{"formula": "Al2Ge4O11", "sg": "P-1", "case": "-0.5% uniaxial strain along [010]", "xc": "r2SCAN+D3(BJ)", "directionally averaged hole effective mass (harmonic mean) [m_e]": 3.237, "E_strained − E_unstrained [meV/atom]": 0.141, "stress along the uniaxial loading direction (positive for tension) [GPa]": -0.502}
{"formula": "WGe3O8", "sg": "C2", "xc": "r²SCAN", "remark": "doubtful", "directionally averaged hole effective mass (harmonic mean) [m_e]": 8.422}
{"formula": "Al2YLaO6", "sg": "R32", "case": "at 8 GPa", "xc": "GGA-PBE", "remark": "doubtful", "directionally averaged hole effective mass (harmonic mean) [m_e]": 1.000}
{"formula": "ZnCd3S4", "sg": "P3m1", "case": "-2.4% biaxial strain in the (0001) plane", "xc": "GGA-PBE", "directionally averaged hole effective mass (harmonic mean) [m_e]": 0.360, "E_strained − E_unstrained [meV/atom]": 8.481, "average in-plane stress (tensile positive) [GPa]": -2.350}
{"formula": "SnGe5Si10", "sg": "P1", "xc": "GGA-PBEsol", "directionally averaged hole effective mass (harmonic mean) [m_e]": 0.169}
{"formula": "ScGaN2", "sg": "Cm", "case": "-1.5% biaxial strain in the (001) plane", "xc": "LDA", "directionally averaged hole effective mass (harmonic mean) [m_e]": 0.518, "E_strained − E_unstrained [meV/atom]": 4.857, "average in-plane stress (tensile positive) [GPa]": -4.321}
{"formula": "HfZr2SnO8", "sg": "Amm2", "xc": "GGA-PBE", "remark": "doubtful", "directionally averaged hole effective mass (harmonic mean) [m_e]": 1.587}
{"formula": "CdSeMoO6", "case": "sheet, +1.5% biaxial strain in its plane", "xc": "GGA-PBEsol", "directionally averaged hole effective mass (harmonic mean) [m_e]": 2.391, "E_strained − E_unstrained [meV/atom]": 1.692, "mean in-plane 2D stress (positive = tensile) [N/m]": 1.912}
{"formula": "HgCdH3F", "sg": "Amm2", "xc": "PBE+D3", "directionally averaged hole effective mass (harmonic mean) [m_e]": 0.480}
{"formula": "YSc2GaN4", "sg": "Cm", "xc": "GGA-PBE", "directionally averaged hole effective mass (harmonic mean) [m_e]": 0.516}
{"formula": "VTa3O10", "sg": "Pm", "case": "at 20 GPa", "xc": "r²SCAN", "directionally averaged hole effective mass (harmonic mean) [m_e]": 2.060}
{"formula": "Al2In3N5", "sg": "I-4m2", "xc": "GGA-PBEsol", "directionally averaged hole effective mass (harmonic mean) [m_e]": 0.221}